Within B2GP-PLYP-D3(BJ)//ωB97X-D3(BJ), the process LaFCl2(g) + e⁻ → LaCl2(g) + F⁺(g) + 2e⁻ (remark: not checked against measurements) is found to have a reaction threshold energy from thermochemistry at 0 K of 24.04 eV. the capture of a free electron by vapor-phase Ru(NH2)2 with dissociation to Ru(NH2)⁻ + NH2 was studied in r2SCAN-D4//ωB97X-D3(BJ) (remark: not checked against measurements; a ground state's spin is unsure), where its reaction threshold energy from thermochemistry at 0 K equals 2.37 eV. the gas-phase dissociative ionization e⁻ + SiMeI3 → SiI3⁺ + CH3 + 2 e⁻ was studied in CCSD(T)//ωB97X-D3(BJ) (remark: not checked against measurements), where its reaction threshold energy from thermochemistry at 0 K equals 10.81 eV. Within B2GP-PLYP-D3(BJ)//ωB97X-D3(BJ), the gas-phase ion-pair formation e⁻ + AlH3(OH2) → AlH2(OH2)⁺ + H⁻ + e⁻ (remark: not checked against measurements) is found to have a reaction threshold energy from thermochemistry at 0 K of 8.67 eV. the gas-phase dissociative electron attachment e⁻ + GeHMe2Cl → GeHMeCl + CH3⁻ was studied in PBE0-D3(BJ)//ωB97X-D3(BJ) (remark: not checked against measurements), where its reaction threshold energy from thermochemistry at 0 K equals 3.38 eV. the reaction Al(NH3)(g) + e⁻ → Al⁺(g) + NH3(g) + 2e⁻ was studied in ωB97M-V//ωB97X-D3(BJ) (remark: not checked against measurements; a structure keeps a stray imaginary mode), where its reaction threshold energy from thermochemistry at 0 K equals 6.11 eV. the Ir(CO)3 + F⁻ channel of DEA to gaseous IrF(CO)3 was studied in ωB97M-V//ωB97X-D3(BJ) (remark: not checked against measurements), where its reaction threshold energy from thermochemistry at 0 K equals 1.39 eV. Within B2GP-PLYP-D3(BJ)//ωB97X-D3(BJ), the process AsHF(g) + e⁻ → AsF(g) + H⁺(g) + 2e⁻ (remark: not checked against measurements) is found to have a reaction threshold energy from thermochemistry at 0 K of 16.28 eV. the capture of a free electron by vapor-phase Ir(CO)(PH3) with dissociation to Ir(PH3)⁻ + CO was studied in ωB97M-V//ωB97X-D3(BJ) (remark: not checked against measurements; a ground state's spin is unsure), where its reaction threshold energy from thermochemistry at 0 K equals 1.78 eV. Within ωB97M-V//ωB97X-D3(BJ), the gas-phase reaction e + La(SH)2 → SH⁺ + La(SH) + 2e (remark: not checked against measurements; spin-contaminated) is found to have a reaction threshold energy from thermochemistry at 0 K of 14.10 eV. the gas-phase dissociative electron attachment e⁻ + PH(NMe2) → P(NMe2) + H⁻ was studied in ωB97M-V//ωB97X-D3(BJ) (remark: not checked against measurements), where its reaction threshold energy from thermochemistry at 0 K equals 2.33 eV. Within PBE0-D3(BJ)//ωB97X-D3(BJ), the gas-phase dissociative ionization e⁻ + SiMe(NMe2)2 → SiMe(NMe2) + NMe2⁺ + 2 e⁻ (remark: not checked against measurements; a ground state's spin is unsure; the ion is taken intact, though it has a lower isomer) is found to have a reaction threshold energy from thermochemistry at 0 K of 10.96 eV.